DFT results

crystal, case, method, remark, result
bare Mo(110), "O atom (bonded to H and C, and to 2 Mo of the surface) of intact adsorbed hexafluoroacetylacetone (enol), coverage 0.89 per nm²", RPBE ΔSCF on r2SCAN+rVV10 geometries, "its lab check passed, but had no case like this", oxygen 1s electron binding energy below the Fermi level after calibration against a single experimental peak 533.82 eV
clean (111) surface of palladium, "etch step CH3Cl(g) → CH3 (on 1 Pd) + Cl (on 3 Pd) (CH3Cl breaking its C-Cl bond), 1.05 nm² cell", r2SCAN+rVV10, r2SCAN+rVV10's magnetism here may be an artefact, Cl-C separation at the saddle point (bond broken in the reaction) 2.50 Å; minimum possible magnitude of the TS imaginary frequency 226 1/cm
amorphous In2O3, "O atom (bonded to 4 In; to 3 In without the defect; 3.17 Å from the defect) at interstitial H (charge -1; as a hydroxyl; nearest metals In at 2.7 Å, In at 2.9 Å, In at 2.9 Å, In at 3.0 Å and In at 3.2 Å)", HSE06 on r2SCAN geometries, "such values missed their lab check; a learned potential made the glass; the structure isn't a minimum in HSE06; it may ionize in a larger cell; metals trap two of the electrons, and in HSE06 such forms are almost never as stable as charge +1; includes a lasting rearrangement of the glass; the sign means little, as η is near 1", ¹⁷O C_Q 3.41 MHz
"amorphous H12Si108 (a-Si:H, 10 at.% H)", "reaction Si-H + H2O → Si-OH + H2 of one molecule with one Si-H bond, at one 1.5 Å bond picked for a low transition state, with the attacked Si bonded to H at 1.50, Si at 2.32, Si at 2.37 and Si at 2.38 Å, and the leaving H to 1 Si, at the transition state", r2SCAN+rVV10, a learned potential made the glass; other bonds change too, imaginary frequency ν‡ with the rest of the glass network frozen 184 1/cm; separation between the Si under attack and the departing H 2.29 Å; distance from the molecule-derived O to the attacked Si site 1.87 Å; interatomic distance between the reacting molecule's O and the migrating H 0.99 Å; d(H_leaving–H_transferred) 1.70 Å
Al on Hf's site in a stack of monoclinic HfO2(010) between TiN(001) electrodes with 3.7 more O per nm², "10.8 Å from the electrode's outer plane at interface 2, in the monoclinic HfO2, at a site bonded to 7 O, 9.4×10¹³ per cm²", DFT-HSE06, one site in one model; a hybrid's energy for a metal is a doubtful reference; not checked against measurements, E_f(E_F = electrode Fermi level) vs. fcc Al and hcp Hf 2.55 eV
gaseous SnH2(NHMe2), name: (dimethylamine)dihydridotin, ωB97M-V without VV10//ωB97X-D3(BJ), -, total dipole moment 4.63 D
the reaction TiNI* + H* → TiN* + HI* on N/Ti-terminated TiN(100), -, harmonic transition-state theory on rev-vdW-DF2, "this method missed its lab check on barriers; no saddle, and the path may rise further", "log10 of the forward rate coefficient in s⁻¹ per surface site at 200 °C, for unit coverages of the reactants -9.8; log10 of the forward rate coefficient in s⁻¹ per surface site at 300 °C, for unit coverages of the reactants -5.6; log10 of the forward rate coefficient in s⁻¹ per surface site at 400 °C, for unit coverages of the reactants -2.6; log10 of the site-normalized backward rate constant in s⁻¹ at unit coverages, 300 °C 13.1"
Cu2O(100) with 5.6 bridging OH/nm² (model of native copper oxide), "reaction O-H* + RuO4 → O-RuO3(OH)*, 1.43 nm² cell", HSE06-D3(BJ)//r2SCAN+rVV10, r2SCAN+rVV10 missed its lab check on barriers; a lower path may exist; a structure isn't fully relaxed; an electron probably moves on adsorption; its electronic state is in doubt; the path was followed in a higher electronic state, activation barrier relative to the adsorbed state 0.77 eV